DFT results

compound, space group, functional, compression modulus [GPa], experiment
ZnBeAlSi₂BN₆, #1, r²SCAN, 243, -
zirconium germanate (ZrGeO₄), #88, r²SCAN, 228, bulk modulus 238 GPa
Li₂Ba₂B₁₅, #123, r²SCAN, 148, -
HfP₂S₆, #43, r²SCAN, 13, -
ThGaSi, #109, r²SCAN, 105, -
Co₃Ga₄, #166, r²SCAN, 142, -
Na₄CuHgO₃, #123, r²SCAN, 56, -
CaSnGe₆Se₈, #71, r²SCAN, 60, -